Calculated properties

- V$_{2}$TiO$_{3}$ (P$\bar{3}$m1): r2SCAN E$_{f}$ -2.30 eV/atom